Computed values

Within rev-vdW-DF2, Co(tmeda)(C2H5)Cl adsorbed on Al/Co-terminated CoAl(110) (tmeda: tetramethylethylenediamine) (remark: the program warned about an electronic state; some starts fell apart, so it may be short-lived) is found to have a shortest bond from adsorbate Co to surface Al of 2.40 Å, a shortest bond from adsorbate Co to surface Co of 2.68 Å, a shortest bond from adsorbate C to surface Co of 2.17 Å, a shortest bond from adsorbate H to surface Co of 1.65 Å, a shortest bond from adsorbate Cl to surface Co of 2.29 Å and a shortest bond from adsorbate Cl to surface Al of 2.72 Å.

the gas-phase reaction Al(N(CH3)2)2(CH3O) → AlH(N(CH3)2)2 + HCHO was studied in PBE0-D3(BJ) (remark: not checked against measurements), where its reaction enthalpy at 298 K equals 213.3 kJ/mol and its reaction entropy at 298 K and 1 bar equals 147 J/(mol K).

Within LAK on r²SCAN geometries, an O atom (bonded to 2 In, 1 Ga and 1 Zn at 1.84 to 2.30 Å) in amorphous InGaZnO4 (cooled at 270 K/ps) (defect-free, quenched sample 2) (remark: such values missed their lab check; a learned potential made the glass) is found to have a quadrupole coupling C_Q of ¹⁷O of -2.94 MHz.

Sn_Si in MnP-type NiSi (Pnma) was studied in GGA-PBEsol (remark: not checked against measurements), where its change in formation energy at a hydrostatic volume change of -1.5% equals 163 meV, its change in formation energy at a hydrostatic volume change of +1.5% equals -158 meV, its change in formation energy at -2% biaxial strain in the (001) plane equals 248 meV, its change in formation energy at +2% biaxial strain in the (001) plane equals -247 meV, its change in formation energy at -1% strain under uniaxial stress along [100] equals 42 meV and its change in formation energy at +1% strain under uniaxial stress along [100] equals -44 meV.

an interstitial La impurity in a-Si:H with hydrogen concentration of 10 at.% (charge +1, Fermi level at mid-gap, mean over cells' lowest sites) was studied in DD-PBE0 on r²SCAN geometries (remark: not checked against measurements; a learned potential made the glass; the glass settled further in some cells), where its solution energy (against a free La atom) equals -5.90 eV.

Within PBE0-D3(BJ), the gas-phase reaction SnH2(PMe3) → SnH2 + PMe3 (remark: not checked against measurements) is found to have a bond dissociation enthalpy at 298 K of 128.0 kJ/mol and a reaction entropy at 298 K and 1 bar of 136 J/(mol K).

Within r²SCAN+rVV10, the reaction SiMe(NMe2)3 → C7H20N3Si* + H* (by C-H scission, on the surface's metal atoms; SiMe(NMe2)3 = tris(dimethylamino)(methyl)silane) on pristine TiN(100) (1.16 nm² cell) is found to have a Bader charge of the reacting Ti atom at the transition state of 1.82 e, a Bader charge of the reacting C atom at the transition state of 0.07 e and a Bader charge of the reacting H atom at the transition state of -0.23 e.

Within r²SCAN+rVV10, a 3-atom Ni cluster on α-cristobalite SiO2(101) with 4.9 F per nm² (unreacted with the surface) (remark: this method missed its lab check; an atom lies within the surface; rests on an intact structure that is metastable against reacting with the surface) is found to have an energy of the heaped or upright form less the flat-lying form of -0.12 eV.

the gas-phase protolysis Ru(C2H5)Cp(CO)2 + N2H4 → Ru(NH2NH)(C2H5)(CO)2 + CpH was studied in ωB97X-D3(BJ), where its activation entropy at 298 K and 1 bar (from separated reactants, singlet path) equals -182.7 J/(mol K) and its zero-point contribution to the activation enthalpy (from separated reactants, singlet path) equals -8.2 kJ/mol.

Within GGA-PBEsol, tetragonal (P42/nmc) Hf0.5Zr0.5O2 with La on 6.25% of the cation sites, Al on 6.25% of the cation sites and compensating vacancies on 3.12% of the O sites (stress-free, one quasi-random Hf14Zr14La2Al2O62 cell) (remark: the same calculation in r2SCAN+rVV10 missed its lab check; the tetragonal cell is distorted, and is tetragonal only on average) is found to have a mean static permittivity (at fixed strain) of 32.3, a lowest principal static permittivity (at fixed strain) of 24.7, a middle principal static permittivity (at fixed strain) of 33.8 and a highest principal static permittivity (at fixed strain) of 38.5.

Within rev-vdW-DF2, splitting of IrH(CO)* into co-products IrH* and CO* on the (111) face of iridium is found to have a Ir-C distance in the transition state (breaking bond) of 2.51 Å, a magnitude of the transition state's imaginary frequency (rigid slab) of 80 cm-1, a net Bader charge on the adsorbate in the transition state of -0.21 e and a zero-point correction to the forward barrier of -0.02 eV.

Within r²SCAN+rVV10//rev-vdW-DF2, tetragonal Nb3Si (remark: not checked against measurements) is found to have a harmonic free energy of formation at 200 °C of -0.466 eV/atom, a harmonic free energy of formation at 300 °C of -0.461 eV/atom and a harmonic free energy of formation at 400 °C of -0.456 eV/atom.

Within transition-state theory on HSE06-D3(BJ)//r²SCAN+rVV10, the reaction CH3(g) + H* → CH4(g) (abstraction by a radical) at a surface Si atom on Si(110) covered with adsorbed hydrogen (1.25 nm² cell) (remark: r2SCAN+rVV10 missed its lab check on barriers) is found to have a log10 of the rate of crossing the barrier in s⁻¹ (from the gas at 1 Torr, per free site, 400 °C) of 4.2, a log10 of the rate of crossing the barrier in s⁻¹ (from the gas at 1 Torr, per free site, 600 °C) of 4.3, a log10 of the rate of crossing the barrier in s⁻¹ (from the gas at 1 Torr, per free site, 800 °C) of 4.3 and a log10 of the rate of crossing the barrier in s⁻¹ (from the gas at 1 Torr, per free site, 1000 °C) of 4.4.

Within B3LYP-D4/C-PCM with no outer waters, aqueous [ZnBr(H2O)5]⁺ (octahedral, singlet) is found to have a highest harmonic wavenumber of 3829 cm-1.

Within r²SCAN+rVV10, the removal of one surface atom as GeF(g) on bare buckled-dimer Ge(100), p(2×2) cell, following HF adsorption to 0.8 × 10¹⁴ molecules cm⁻² (1.28 nm² cell) (remark: not checked against measurements; an upper bound) is found to have a removal energy (at the easiest site found, with any ligands taken from the surface) of 4.61 eV.

Within r²SCAN+rVV10, one Ag atom on free-standing graphene with a trivacancy (where it lands, in a periodic sheet of 69 atoms) is found to have a work function (on the atom's side) of 4.59 eV.

Within HSE06 on r²SCAN geometries, an O atom (bonded to 3 In and 1 Zn at 2.01 to 2.32 Å) in amorphous oxide with a metal composition of In:Ga:Zn = 5:1:6 (defect-free, quenched sample 4) (remark: such values missed their lab check; a learned potential made the glass) is found to have a quadrupole coupling C_Q of ¹⁷O of 4.02 MHz.

Within rev-vdW-DF2//r²SCAN+rVV10, the reaction O(surface) + Br2(g) → 2 Br(surface) + 1/2 O2(g) on initially bare amorphous HfO2, after replacing 2.5 O per nm² by 2 Br each (1.20 nm² cell) (remark: not checked against measurements; a rebuilt layer, which a real surface needn't reach; one patch of a glass that a learned potential made) is found to have a mean reaction energy (from zero up to this coverage) of -0.18 eV.

Within BEEF-vdW on rescaled rev-vdW-DF2 geometries, Mo in place of one Si atom in the top plane of the Si-terminated MnP-type RhSi(011) surface (axes b < a < c) (remark: the same calculation in rev-vdW-DF2 missed its lab check on pure metals; magnetic, but relaxed without spin; reference state: a whole plane shifted sideways, so it may depend on the slab's size) is found to have a segregation energy (from the like site 4.2 Å deep, negative if this site is favored) of -0.18 eV.

Octylphosphonic acid adsorbed on bare Mo(110) (1.54 nm² cell, gas at 10 Pa) was studied in transition-state theory on rev-vdW-DF2//r²SCAN+rVV10 (remark: this method missed its lab check on desorption; crowded by its periodic images), where its log10 of the equilibrium fractional coverage by the intact molecule, ignoring reactions (250 °C) equals 0.0.

Within transition-state theory on HSE06-D3(BJ)//r²SCAN+rVV10, the reaction OH* + H2 → H* + H2O on Cu2O(100) with 5.6 bridging OH per nm² (a model of copper's native oxide) (1.43 nm² cell, gas at 10 Pa) (remark: r2SCAN+rVV10 missed its lab check on barriers) is found to have a Arrhenius activation energy of the reaction from the adsorbed state (250 °C) of 1.05 eV, a log10 of the rate constant of the reaction from the adsorbed state in s⁻¹ (250 °C) of 0.4, a log10 of the reverse rate constant in s⁻¹ (250 °C) of 9.8 and a log10 of the reaction probability per collision (250 °C) of -11.7.

Within ωB97M-V//ωB97X-D3(BJ), the gas-phase dissociation Mo(OMe)4⁻ → Mo(OMe)3⁻ + OCH3 (remark: not checked against measurements; a ground state's spin is unsure) is found to have a dissociation energy at 0 K of 3.60 eV.

the first saddle point on the reaction path for Si–Ge bond rupture by HF in water-solvated Si(SiH3)2(OH)-GeH3 (cluster model for SiGe) (3 further explicit waters, etchant at 1 mol/L, associative path; at this point: Si-F forms and 2 H transfers) was studied in B3LYP-D4/C-PCM, where its Si-Ge distance (bond to the leaving group) equals 2.518 Å, its magnitude of the imaginary frequency equals 266 cm-1, its Si-F distance (forming bond) equals 1.901 Å and its angle between the forming bond and the bond to the leaving group equals 174 degrees.

Within r²SCAN on r²SCAN+rVV10 geometries, a C atom (bonded to 3 H and C; 0.8 Å above the adsorbate-free surface's top heavy atom) of intact adsorbed acetylacetone (enol) on a-Al2O3 with OH coverage of 7.2 nm⁻² (coverage 0.90 per nm²) (remark: one small patch, and a learned potential made the glass; the surface is metastable, as it has a lower form) is found to have a Bader charge of C (ground state) of 0.04 e, a Bader charge of C (with the core hole, counting its charge) of -1.13 e and an adsorbate's gain of Bader electrons with the core hole (which overstates the charge transfer) of 0.08.